| compound | symmetry | system | functional | remark | result |
|---|---|---|---|---|---|
| diffusion of the pair of substitutional Sb and a vacancy on Si sites in bulk fluorite NiSi2 | - | - | DFT-r2SCAN | not checked against measurements | activation barrier for migration 1.58 eV |
| splitting of chemisorbed AlClI3 into adsorbed AlI3 and a chlorine adatom on Al-terminated NiAl(100) | - | - | harmonic transition-state theory on optB88-vdW//rev-vdW-DF2 | the same calculation in rev-vdW-DF2 missed its lab check on barriers | lg(k_rev/s⁻¹) at 300 °C, site-normalised, unit coverages 11.4 |
| amorphous In-Zn oxide (In:Zn = 1:2) | - | O atom (bonded to 2 In and 2 Zn; 3.35 Å from the defect) at an O vacancy holding one H (charge -1; as H on metal; the missing O was bonded to 3 In and 2 Zn; nearest metals In at 1.8 Å, Zn at 2.1 Å, In at 2.3 Å, In at 2.8 Å and Zn at 2.9 Å) | LAK on r2SCAN geometries | such values missed their lab check; a learned potential made the glass; it may ionize in a larger cell; metals trap two of the electrons, and in HSE06 such forms are almost never as stable as charge +1; the sign means little, as η is near 1 | ¹⁷O C_Q -1.35 MHz |
| monoclinic hafnium oxide | - | nearest-neighbor Sr_Hf–Ta_Hf pair, charge -2, spin 1/2, about C1 symmetry, nucleus: O with 1 Hf at 1.98 Å, 1 Ta at 2.00 Å and 1 Sr at 2.43 Å, 2.0 Å from the atom with the most spin | r2SCAN on HSE06 geometries | the sign means little, as η is near 1 | ¹⁷O quadrupolar coupling constant CQ -1.91 MHz |
| reaction MoH2Cp2* → MoH2(cyclo[CCHCHCHCH])(Cp)* + H* on Mo(321) precovered with 1.8 (Cp) per nm² | - | in-plane cell area 1.67 nm² | rev-vdW-DF2 | this method missed its lab check on clean surfaces' barriers | ETS(covered) − ETS(clean), both relative to the gas phase 1.38 eV |
| N on O's site near the interface of amorphous Al2O3 on amorphous InGa3Zn2O8 | - | 6.3 Å into the amorphous InGa3Zn2O8 from interface 1, at a site bonded to 1 Ga + 2 In + 1 Zn | HISS | one site in one model; a metastable level in HSE06; the same calculation in HSE06 missed its lab check | 0/-1 trap level above the valence band edge of amorphous InGa3Zn2O8 2.50 eV |
| Sr,Nb-codoped polar orthorhombic HfO2 (Pca2₁) with 3.12% Sr and 6.25% Nb on the cation sites | - | stress-free, Hf29Nb2SrO64 SQS supercell, one configuration | DFT-r2SCAN | - | mean strain-clamped static permittivity, electronic plus ionic 23.2; static dielectric tensor component ε11 at fixed strain, with 1 along the long axis a 20.5; strain-clamped static dielectric constant εbb 25.7; static dielectric constant along the polar c axis at fixed strain 23.5 |
| Ti2AlN | P63/mmc, no. 194 | point defect Mg_Ti | optB86b-vdW on r2SCAN geometries | not checked against measurements | heat of solution of magnesium (references: bulk Mg and bulk Ti) 1.93 eV |
| GB diffusion of Ni in the Σ5 (310)[001] symmetric tilt GB of fcc Rh | - | - | RPBE | the same calculation in r2SCAN missed its lab check | energy of the segregated solute minus that at its most stable site in bulk Rh -0.17 eV |
| reaction Si2H6* → 2 SiH3* on Ru/Si-terminated CsCl-type RuSi(110) precovered with 14.4 Si per nm² | - | in-plane cell area 0.97 nm² | rev-vdW-DF2 | this method missed its lab check on clean surfaces' barriers; the surface itself rearranges | forward barrier Ea,fwd, referenced to the adsorbed reactant 1.15 eV; ETS − E(separately adsorbed products) 1.77 eV; ETS − E(gas-phase reactant) 0.78 eV |
| fluorinated α-phase Al2O3(0001) with 10.2 F per square nanometre | - | reaction Al* + 3 F* + 2 THF(g) → Al vacancy + AlF3(THF)2(g) at a top Al atom (originally bonded to 3 F and 3 O), rebuilt surface structure, A_cell = 1.37 nm² | r2SCAN+rVV10 | not checked against measurements; the surface has many rebuilt forms, and lower ones may exist | overall reaction energy, normalized per atom removed 2.17 eV |
| a-InZnO (In:Zn = 5:1) | - | O atom (neighbours In at 2.05 Å (which has 5 O), In at 2.14 Å (6 O), In at 2.20 Å (6 O)), no defects, quench #5, broadening = 1 eV, energy calibrated to expt. ZnO peak | r2SCAN with half a core hole | not checked against measurements; a learned potential made the glass | X-ray absorption cross-section σ at O K-edge peak 1 of 3 0.96 Mb; O K-edge absorption cross section at the 2nd of 3 peaks 0.94 Mb; O K-edge XAS peak height (absolute cross section, 3rd of 3 peaks) 0.72 Mb |
| boron arsenide | F-43m, no. 216 | Fe substituting for B at the As core of a 30° Shockley partial, Burgers vector 1/6⟨112⟩, line along ⟨110⟩, glide plane (111), core structure: glide set, with its core atoms paired along the line, one defect per 13.5 Å of line | DFT-r2SCAN | - | shortest interatomic distance to Fe at the core in charge state -2 2.24 Å; Löwdin Q(Fe), core site, charge state -2 0.78 e; Hirshfeld magnetic moment of Fe at the dislocation core in charge state -2 2.55 μB; distance r from the core center, most stable site, charge state -2 1.5 Å; excess Voronoi volume, in the undecorated dislocation core, of the lowest-energy site for defect charge -2 -0.2 % |
| Si(100)-(2×1) surface with every surface dimer terminated by one Cl per atom | - | etch step (*Ge)2(*GeCl)SiCl + Cl(g) → (*Ge)(*GeCl)SiCl2 + *Ge• (Cl• breaking the Si-Ge back bond, from the Si side; Ge in place of three of the site's Si neighbours), surface area of 1.18 nm² per cell | r2SCAN+rVV10 | not checked against measurements; its electronic state is in doubt; without the halogen atom's spin-orbit coupling | energy change from the separated reactants to the product -1.60 eV |
| hexagonal La2O3 | P-3m1 | Co migration by the interstitial mechanism, path: the lowest for long-range travel within one plane, charge +1 | DFT-r2SCAN | not checked against measurements | migration energy ΔEm 0.97 eV; ΔVm (> 0 if the migration barrier rises under compression) 14.0 Å³ |
| reaction SiH2Cl2* → SiH2Cl* + Cl* on Si-terminated PtSi(011) (axes b < a < c) precovered with 17.7 Pt per nm² | - | in-plane cell area 1.58 nm² | RPBE//rev-vdW-DF2 | not checked against measurements; an adsorbed state may be short-lived; it may split as it lands | ΔE of reaction with adsorbates at infinite separation -0.77 eV |
| free-standing rutile (P42/mnm) TiO2(110) slab with 4 cation layers | - | 2×1 surface cell, 1 × (3 oxygen atoms replaced by 2 nitrogen atoms) on each face per 38 Å² cell | HSE06 on r2SCAN+rVV10 geometries | not checked against measurements | surface energy σ (mean of both faces, relative to the crystal and free NH3 and H2O at 0 K) 2.4 J/m^2; energy to replace 3 O of the bare film with 2 N, using NH3 and producing H2O (negative if favored) 4.512 eV; absolute vacuum-level difference between the two surfaces 0.00 eV; change in ionization potential relative to the bare film (from the bulk VBM, averaged over both surfaces) -1.00 eV |
| pristine Ir(111) | - | band of the symmetric Mo-F stretch of F bonded to Ir and Mo (mixed with the skeletal bend at Mo bonded to five F and Ir; the higher in wavenumber of 2 such; one mode per cell) at the reacting site after the step MoF6 → MoF5* + F*, in-plane cell area of 1.0 nm² | rev-vdW-DF2 | not checked against measurements; the product may have lower forms | per-cell infrared absorption intensity for light polarized normal to the surface 1.9 km/mol |
| thermal ALD of CoSi2 on Co/Si-terminated CoSi2(110) from Co2(CO)8, then SiH4 | - | doses: 10 Pa for 2 s then 100 Pa for 10 s, with 5 s purges | a mean-field microkinetic model on r2SCAN+rVV10//rev-vdW-DF2 (worse than guessing on published processes) | this model missed its lab check; growth from the precursor alone may be false; the model has no sink for the precursor's carbon, so any that stays limits growth; unlimited, CVD-like growth from an endless supply of gas, with solid C favoured; the amount may depend on the film's assumed reach | net areal density of Co atoms added per cycle at 200 °C 32 atoms/nm²; net areal density of Si atoms added per cycle at 200 °C 63 atoms/nm²; net areal density of Co atoms added per cycle at 300 °C 42 atoms/nm²; net areal density of Si atoms added per cycle at 300 °C 83 atoms/nm²; net areal density of Co atoms added per cycle at 400 °C 110 atoms/nm²; net areal density of Si atoms added per cycle at 400 °C 220 atoms/nm² |
| interstitially incorporated Ta in amorphous Ta40W35Si25 | - | atom relaxed after insertion at the largest voids, unweighted mean over sites | DFT-r2SCAN | a learned potential made the glass | Bader charge of Ta at rest 0.38 e; Bader volume of Ta at rest 15.8 Å³; magnetic moment of Ta at rest 0 μB; dNN of Ta at its relaxed site 2.50 Å |
| HfZrO4 | Pc | La on Hf's site next to N on O's site, polar orthorhombic phase, Hf and Zr in alternate (001) planes, charge +1, spin 1/2, on the O site with 2 Hf and 2 Zr at a mean 2.19 Å, about C1 symmetry, nucleus: Zr with 7 O at 2.00 to 2.38 Å and 1 N at 2.15 Å, 2.15 Å from the atom with the most spin | PBEsol on HSE06 geometries | this charge is never the stable one | quadrupole interaction constant eQV_zz/h for zirconium-91 49.8 MHz; net spin within the atom's Voronoi cell -0.003 electrons |
| MoSi2(112) surface reaction MoBr4* → MoBr3* + Br* (tetragonal structure, Si-terminated slab, 16.9 at./nm² of preadsorbed Si) | - | in-plane cell area 1.24 nm² | harmonic transition-state theory on rev-vdW-DF2 | this method missed its lab check on clean surfaces' barriers; the layer has a lower arrangement that the search missed; the saddle has no imaginary mode on a rigid slab; the surface itself rearranges; counts from the reactant's rearranged layer; may be too fast, as any rise to the separated fragments isn't counted | log10 of the reactive uptake coefficient per gas-surface collision at T = 300 °C 0.0 |
| beta-gallium oxide | - | point defect Nb_Ga, charge +1, spin 1/2, on the Ga site with 6 O at a mean 2.00 Å, about Cs symmetry, nucleus: Ga with 4 O at 1.82 to 1.85 Å, 3.35 Å from the atom with the most spin, mean of 2 alike | PBEsol on HSE06 geometries | the isotropic part lacks core polarization | A_iso(⁶⁹Ga) 57.6 MHz; anisotropic part (A∥ − a_iso)/2 of the ⁶⁹Ga hyperfine interaction 2.32 MHz |
| beta-silicon nitride | P63/m, no. 176 | point defect Nb_Si, charge -1, spin 1, about Cs symmetry, nucleus: Si with 4 N at 1.66 to 1.76 Å, 3.03 Å from the atom with the most spin, mean of 2 alike | PBEsol on HSE06 geometries | the isotropic part lacks core polarization | isotropic part of the ²⁹Si hyperfine tensor -18.0 MHz; anisotropic ²⁹Si hyperfine constant b (A∥ = a + 2b) -0.85 MHz |